## C16H24CoKO10 (R3)
r2SCAN+rVV10 results
formation energy per atom: -0.4 eV/atom

## Zn3Cu3Te2O12 (I213)
r2SCAN+U results
copper 3d occupation number per atom: 9.2
centre of gravity of the occupied Cu 3d states with respect to the top of the valence band: -3.29 eV
zinc 3d occupation number per atom: 9.9
centre of gravity of the occupied Zn 3d states with respect to the top of the valence band: -4.52 eV
tellurium 5s occupation number per atom: 0.7
centre of gravity of the occupied Te 5s states with respect to the top of the valence band: -10.13 eV